DFT results

HSE06 run on IrIn2BiO8 in Cmmm, (010) surface, 6.9 Å film (remark: not the ground state) finished: computed band gap = 1.61 eV
PBEsol run on La2FePdO6 in R-3 (remark: not the ground state) finished: transverse speed of sound in a polycrystal = 1.611 km/s, elastic Debye temperature = 238.1 K